Calculated properties

compound	symmetry	system	theory	result
(010) FeCo₆Ga₃ surface	P2₁/m	8.0 Å film	r2SCAN	mean density of states in a window of roughly ±0.2 eV centred on EF 0.531 states/eV per atom; spin polarisation near the Fermi level -31.11 %; largest single-site spin moment (m_max) 3.138 μ_B
Cu₃Sn	I4/mmm	-	MS-PBEl	mean density of states in a window of roughly ±0.2 eV centred on EF 0.234 states/eV per atom; average electron speed at the Fermi level 10.00 10⁵ m/s